beta-Ga2O3 [No. 12], Fe_Ga-S_O, defect charge +2, electron spin 5/2, O site with 3 O–Ga bonds averaging 1.91 Å and Ga site with 6 Ga–O bonds averaging 2.00 Å, symmetry approx. C1
functional: DD-PBE0 on HSE06 geometries
total iron spin population: 4.27 electrons
total gallium spin population: 0.03 electrons
total oxygen spin population: 0.65 electrons
total sulfur spin population: 0.05 electrons

ordered Hf0.5Zr0.5O2 [No. 7], Fe_Hf defect, polar orthorhombic polymorph, (001) planes occupied alternately by hafnium and zirconium, defect with net charge +1, electron spin 5/2 and symmetry close to C1
functional: HSE06
remark: a lower, rearranged state exists
total iron spin population: 3.69 electrons
total hafnium spin population: 0.00 electrons
total oxygen spin population: 1.30 electrons
total zirconium spin population: 0.01 electrons

alpha-GaN, Fe_Ga-Zn_Ga, q = 0, S = 2, approximate C1 symmetry
functional: PBEsol on HSE06 geometries
total iron spin population: 3.26 electrons
total gallium spin population: 0.16 electrons
total nitrogen spin population: 0.57 electrons
total zinc spin population: 0.00 electrons